Computed values

- CaAu₂Ge₂ [No. 139], r2SCAN structure: LAK ρ₀λ product along a (constant mean free path approximation) 17.2 ×10⁻¹⁶ Ω m², resistivity–mean free path product for transport along c, constant-λ approximation 11.0 ×10⁻¹⁶ Ω m², ρλ (constant λ, from direction-averaged σ) 14.5 ×10⁻¹⁶ Ω m²